compound & symmetry & system & method & calculated band gap [eV] & expt. \\
\hline
cubic BAs & F-43m, no. 216 & (110) surface plane, 8.5 Å thick & PBEsol+D3 & 0.4 & BAs (cubic, F-43m): band gap = 2.1 eV (single crystal, (110) face, approximate, interior of cleaved surface, p-type, possible tip-induced band bending, scanning tunnelling spectroscopy) \\